First-principles data

Task: estimate the PBEsol result for KClF6 [R-3m, No. 166] (+1.6% biaxial (11-20) strain at constant perpendicular cell length).
Answer: strain energy Es -0.200 meV/atom and average in-plane stress (tensile positive) 0.525 GPa

Q: What does r2SCAN give for YZnSn2 [P4/nmm]?
A: The average DOS within approximately ±0.2 eV of the Fermi level is 0.377 states/eV per atom.